* interstitial oxygen in amorphous InGaZnO₄, at a site where it rests at charge 0 as a peroxide ion, with O bonded to Ga at 1.85 Å, In at 2.28 Å, In at 2.29 Å, and O bonded to Zn at 1.96 Å, In at 2.22 Å: r²SCAN (remark: a learned potential made the glass; not checked against measurements, and a related check on crystals missed; the RPA puts such levels lower in energy; one site in one model) (0/2-) defect level below the bottom of the conduction band 0.85 eV